Simulation summary

Crystal	System	Theory	Remark	Common logarithm of the rate coefficient for the reverse process (per second) at 250 °C
bare W(110)	reaction 2 SiC4H11O3* → SiC4H10O3* + C4H10 + SiH2O3* at a full inhibitor layer of butyltrihydroxysilane (bound by Si(nBu)(OH)3 → SiC4H11O3* + ½ H2; 5.4 per nm²), 1.48 nm² cell	transition-state theory on rev-vdW-DF2//r2SCAN+rVV10	r2SCAN+rVV10 missed its lab check on layers' densities and losses; other bonds change too; the products may lie far above their lowest places; with estimated vibrations	-11.0